Relaxed structures from a DFT study of the etch step *Ta + *OH + HI(g) → *Ta-I + H2O(g) (HI turning OH into H2O) on amorphous Ta2O5 with 4.7 OH per nm²

They can include metastable forms, forms that only their symmetry keeps from distorting, and reference structures, such as a clean host or a free molecule. Many lattices were held, and may come from another functional. Learned potentials proposed many of the starting structures, and made any amorphous part.

A slab (11 H, 1 I, 65 O and 24 Ta atoms), relaxed in r2SCAN+rVV10 with the first 49 atoms held:
101
Lattice="11.1278 0 0 -0.443 11.4116 0 0 0 27.5" pbc="T T F"
H 3.724 9.519 6
H 2.882 7.387 6.176
O 2.842 9.295 6.318
O 2.924 6.495 6.567
H 0.595 9.244 6.573
H 1.854 0.684 7.546
O 0.745 9.534 7.479
H 6.773 5.905 7.679
O 9.882 7.999 7.74
O 7.698 6.181 7.752
O 4.599 10.291 7.785
O 2.536 0.328 8.125
O 4.84 5.154 8.054
Ta 2.679 9.712 8.248
Ta 3.183 6.081 8.387
O 7.596 0.341 8.471
O 9.711 10.951 8.577
H 5.228 4.593 8.747
O 1.61 5.16 8.701
O 10.525 2.332 8.774
O 10.202 5.142 8.752
Ta 9.133 6.652 8.841
O 3.209 7.957 8.753
Ta 5.841 0.005 9.033
O 1.934 2.64 8.963
Ta 10.502 9.309 9.037
O 4.866 1.625 9.154
Ta 9.224 1.087 9.33
Ta 0.371 3.85 9.551
O 7.918 2.576 9.663
O 1.227 9.525 9.707
Ta 3.028 1.444 9.814
O 8.508 8.423 9.819
O 3.427 10.754 9.916
O -0.254 7.551 10.129
O 3.652 5.793 10.381
O 8.093 5.995 10.474
O 5.946 4.169 10.618
O 5.814 10.594 10.649
Ta 7.89 4.029 10.814
O 9.86 3.814 10.904
O 9.649 0.663 11.041
O 5.704 8.032 10.97
O 10.435 9.963 11.014
O 1.763 1.004 11.234
O 3.557 2.826 11.165
O 1.224 3.877 11.188
Ta 7.494 7.897 11.373
O 2.809 8.551 11.393
Ta 0.81 8.428 11.549
Ta 4.329 4.614 11.556
Ta 4.377 9.518 11.611
Ta 0.228 0 12.214
O 1.227 6.762 12.414
O -0.054 2.034 12.545
O 7.702 9.409 12.473
O 3.74 11.202 12.497
O 8.006 3.506 12.591
Ta 1.946 2.716 12.712
O 10.217 8.107 12.727
O 1.004 9.998 12.716
O 5.371 5.544 12.879
Ta 10.038 3.592 12.983
O 2.928 4.586 12.959
O 9.955 5.437 12.974
O 7.707 6.83 13.001
O 4.835 9.029 13.355
O 3.547 2.255 13.677
O 9.694 11.1 13.696
O 1.578 0.873 13.769
O 0.788 3.928 13.837
Ta 1.757 5.831 14.025
Ta 3.411 0.336 14.066
Ta 9.664 7.004 14.082
O 3.081 7.157 14.221
Ta 8.208 10.128 14.176
O 6.648 11.255 14.226
Ta 6.48 5.983 14.329
O 9.41 3.178 14.759
O 0.156 6.637 14.92
O 8.679 8.479 14.976
O 2.861 10.041 14.989
Ta 4.007 8.527 15.147
O 8.329 5.677 15.155
O 6.246 4.335 15.277
O 5.686 7.307 15.26
O 4.773 0.775 15.444
Ta 7.987 3.775 15.848
O 2.348 5.278 15.824
Ta 6.483 0.321 15.977
O 7.294 2.028 16.083
O 7.984 10.765 16.143
O 5.323 9.764 16.245
H 1.851 4.646 16.352
H 3.036 6.871 16.792
O 3.385 7.784 16.777
H 8.334 10.318 16.919
H 5.631 9.323 17.047
O 8.46 4.111 17.635
H 8.286 3.541 18.393
I 6.518 0.295 18.782
